Computed values

| Crystal | Space group | Theory | Result |
|---|---|---|---|
| ordered Na₀.₅Li₁.₅BeTe₂ | Cm, no. 8 | PBEsol | incompressibility 28 GPa |
| I6 Na2 Po1 | I4/m, no. 87 | PBEsol0 | computed bandgap energy 3.1 eV |